DFT results

formula; space group; case; theory; result
kalsilite (KAlSiO4); P6_3, hexagonal; -; DFT (r2SCAN); net spin moment 0.00 μB per atom
InAl4Sb5; I-4; -; r2SCAN+rVV10; "elastic shear modulus 30 GPa; Young's modulus 76 GPa"
Fe2Co; I4/mmm; (101) surface; DFT (r2SCAN); electron work function 3.99 eV
spinel CoFe2O4; Fd-3m; element: Fe; PBEsol+U+V (U and V by linear response); maximum atomic moment m_max within PBEsol+U+V 3.96 μB
S1 Si1 Te1; C2/m, monoclinic; -; DFT (r2SCAN); bulk modulus B 9 GPa
spinel Ni2GeO4; -; -; r2SCAN+U; "ρ 6.03 g/cm^3; energy above the lowest-energy combination of other phases -49 meV per atom"
Co4 Fe1; I4/m, tetragonal; -; DFT (r2SCAN); average volume per atom 11.1 Å3/atom
As1 Cl4 Cs1; P2_1, monoclinic; -; DFT (r2SCAN); net spin moment 0.00 μB per atom
Li2 O3 Si1; Cmc2_1, orthorhombic; -; diffusion Monte Carlo on cohesion (with LDA's fixed nodes); E_coh (DMC) 5.47 eV atom⁻¹
wolframite-type NiMoO4; -; -; r2SCAN+U; average volume per atom 10.6 Å3/atom
CaMgS2; R-3m; -; hybrid DFT (HSE06); calculated bandgap 3.80 eV
β-TeI; C2/m; -; r2SCAN+rVV10; net spin moment 0.00 μB per atom